Q: What does a collision-limit estimate on r2SCAN-D4//PBE0-D3(BJ) give for the gas-phase reaction Hf(SiH3)(OMe)3 → Hf(SiH3)(OMe)2 + OMe (remark: not checked against measurements)?
A: The upper-limit estimate of log10(k∞ / s⁻¹) at T = 200 °C is -35.4, the upper-limit estimate of log10(k∞ / s⁻¹) at T = 300 °C is -25.8 and the upper-limit estimate of log10(k∞ / s⁻¹) at T = 400 °C is -19.0.

Q: What does r2SCAN+rVV10 give for a zero-bias (short-circuit) FE-ZrO2(001) (Pca2_1) capacitor with two VO2-terminated SrVO3(001) contacts (8 cation planes thick, cubic perovskite SrVO3 strained to fit the film, abrupt single-domain model, polarization counted from cubic fluorite) (remark: not checked against measurements; the electrode is strained by up to 6.3%; an electrode reconstructed)?
A: The polarization along the film normal for the mid-film structure at zero electric field, with respect to cubic fluorite is 68.4 μC/cm2 and the mid-film ε⊥ (vs. bulk clamped to the film's in-plane lattice) is -0.6 %.

Q: What does HSE06 (partly with r2SCAN force constants) + T-matrix and Boltzmann transport give for S on O's site in ZnInGaO4 in R3m (ordered model, (1 Ga + 3 Zn)-coordinated O site, neutral, 1e20 defects/cm³) (remark: the same calculation in r2SCAN missed its lab check; the real, disordered material conducts heat much less well)?
A: The mean inverse phonon lifetime at 0.5 THz from the defect mass difference alone is 0.00029 ns⁻¹, the mean inverse phonon lifetime at 1 THz from the defect mass difference alone is 0.0046 ns⁻¹, the mean inverse phonon lifetime at 1.5 THz from the defect mass difference alone is 0.023 ns⁻¹, the mean inverse phonon lifetime at 2 THz from the defect mass difference alone is 0.079 ns⁻¹, the mean inverse phonon lifetime at 3 THz from the defect mass difference alone is 0.48 ns⁻¹ and the mean inverse phonon lifetime at 4 THz from the defect mass difference alone is 1.4 ns⁻¹.

Q: What does r2SCAN on r2SCAN+rVV10 geometries give for a surface O atom (bonded to Si, and to Si of the adsorbate; 0.9 Å below the adsorbate-free surface's top heavy atom) beside reacted SiHMe3 (split into C3H9Si (on O) and H (on Si)) on dried amorphous SiO2, with strained, exposed Si and 1.4 free OH per nm² (coverage 0.69 per nm²) (remark: one small patch, and a learned potential made the glass; the surface is metastable, as it has a lower form; other products may be lower)?
A: The Bader atomic charge q(O) in the electronic ground state is -1.63 e and the O Bader charge (core-hole state, incl. hole charge) is -0.91 e.